[TASK on r2SCAN geometries] InGaZnO4 (R3m) with [Sn_Ga] = 4.9×10²⁰ cm⁻³ (4% of all Ga sites), non-SOC calculation, crystal with distinct Ga and Zn layers, ordered array of charge-neutral dopants, undoped lattice constants from r2SCAN (remark: not checked against measurements): Fermi level above the conduction band edge (undoped host with as many electrons in jellium) = 0.718 eV
[r²SCAN] InGaZnO4 (R3m) with [Zr_Zn] = 7.7×10²⁰ cm⁻³ (6.25% of all Zn sites), non-SOC calculation, crystal with distinct Ga and Zn layers, ordered array of charge-neutral dopants, undoped lattice constants from r2SCAN (remark: not checked against measurements): Fermi level above the conduction band edge = 1.397 eV